- In2AlGa2As4Sb in Cm: DFT (PBEsol) ΔE_mix vs. Cm In2Ga3As4Sb and Cm In2Al3As4Sb 0.230 meV/atom